DFT results

Compound & Space group & Theory & Result \\
\hline
tetragonal Be$_4$CaCN$_2$ & P4/mmm & DFT (r2SCAN) & ρ 2.98 g/cm3; energy relative to the most stable decomposition products 27 meV atom⁻¹; cohesive energy of the solid 5.19 eV atom⁻¹ \\
Rb2SrBeH6 & Cmc21 & DFT (r2SCAN) & ρ 2.37 g/cm3; energy relative to the most stable decomposition products 98 meV atom⁻¹; cohesive energy of the solid 2.47 eV atom⁻¹ \\
tetragonal AlV$_2$ & I4/mmm & DFT (r2SCAN) & ρ 5.05 g/cm3; cohesive energy of the solid 4.54 eV atom⁻¹; electronic DOS g(E$_F$) 0.843 per eV per atom \\
orthorhombic CrTiSi$_2$ & Immm & DFT (r2SCAN) & ρ 4.80 g/cm3; energy relative to the most stable decomposition products 53 meV atom⁻¹; cohesive energy of the solid 4.87 eV atom⁻¹; electronic DOS g(E$_F$) 0.50 per eV per atom \\
orthorhombic Ni$_4$Ta$_3$Sr$_3$ & Cmcm & DFT (r2SCAN) & ρ 6.38 g/cm3; energy relative to the most stable decomposition products 47 meV atom⁻¹; cohesive energy of the solid 4.95 eV atom⁻¹; electronic DOS g(E$_F$) 0.49 per eV per atom \\
HgCdS2 & P-4m2 & r2SCAN+rVV10 & ρ 6.19 g/cm3; energy relative to the most stable decomposition products 26 meV atom⁻¹; cohesive energy of the solid 2.54 eV atom⁻¹ \\
Cs15NaAu16 & Fm-3m & DFT (r2SCAN) & ρ 7.08 g/cm3; energy relative to the most stable decomposition products 28 meV atom⁻¹; cohesive energy of the solid 2.40 eV atom⁻¹ \\
tetragonal Nb$_7$Ge & P4/nmm & DFT (r2SCAN) & ρ 8.50 g/cm3; energy relative to the most stable decomposition products 66 meV atom⁻¹; cohesive energy of the solid 6.24 eV atom⁻¹; electronic DOS g(E$_F$) 1.03 per eV per atom \\
Au2P2S6 & R-3m & DFT (r2SCAN) & ρ 1.64 g/cm3; energy relative to the most stable decomposition products 47 meV atom⁻¹; cohesive energy of the solid 3.30 eV atom⁻¹ \\
YAu2InSe5 & P63/mmc & r2SCAN+rVV10 & ρ 7.19 g/cm3; energy relative to the most stable decomposition products 276 meV atom⁻¹; cohesive energy of the solid 3.69 eV atom⁻¹; electronic DOS g(E$_F$) 0.48 per eV per atom \\
orthorhombic AlW$_2$B$_2$ & Cmmm & DFT (PBEsol) & ρ 12.56 g/cm3; energy relative to the most stable decomposition products 52 meV atom⁻¹; electronic DOS g(E$_F$) 0.33 per eV per atom \\
ZrTiO3 & Cc & r2SCAN+U & ρ 5.13 g/cm3; energy relative to the most stable decomposition products 58 meV atom⁻¹ \\